When Fe6CoPt2Rh in P4mm is calculated with MGGAC, the net magnetization is 2.1 μ_B/atom.

When UCd2O5 in C2/c (+2% biaxial strain in the (001) plane) is calculated with DFT (r2SCAN), the ε(0) is 14.

We ran r2SCAN+rVV10 on hcp metallic rhodium and found that its DOS near EF (about ±0.2 eV) is 1.608 states/eV per atom.

When V3Ni in Pm-3n (+1.2% biaxial strain in the (001) plane) is calculated with DFT (r2SCAN), the DOS near EF (about ±0.2 eV) is 1.391 states/eV per atom and the average in-plane stress (σxx + σyy)/2 (tensile > 0) is 5.111 GPa.

We ran vdW-DF-C09 on IrCrHf₂ in P4/mmm and found that its net magnetization is 0.2 μ_B/atom.

We ran hybrid DFT (HSE06) on Ba₃SSe₂ in P3̄m1 and found that its heat of formation is -2.3 eV per atom.

When LuC2 in C2/m is calculated with PET-OMat-S (machine-learned potential), the volume is 12 Å³/atom.

We ran r2SCAN+D3(BJ) on TiCu₂Cl₆ in R3 (remark: doubtful) and found that its hole effective mass (harmonic mean over directions) is 1.493 m_0.

When NbLaBa₂O₆ in C2/m ([010] axis strained uniaxially by -1.5%) is calculated with hybrid DFT (HSE06), the a-axis lattice constant is 10.52 Å, the b is 5.984 Å, the c-axis length is 6.180 Å, the crystal density is 6.286 g/cm3, the average nearest-neighbor distance is 2.172 Å and the smallest first-neighbour distance of niobium is 1.989 Å.

When AlHgCoRh in F4̄3m is calculated with DFT (PBEsol), the bulk modulus B0 is 183 GPa.

We ran DFT (PBEsol) on ordered Ba₀.₂₅Ca₀.₇₅S in Cmmm and found that its heat of formation is -2.1 eV per atom.

When ZnHg₃S₂Se₂ in P3m1 is calculated with DFT (r2SCAN), the crystal density is 7.065 g/cm3, the average nearest-neighbor distance is 2.526 Å, the a-axis lattice constant is 4.164 Å and the avg. NN distance at the Hg site (4 neighbors) is 2.610 Å.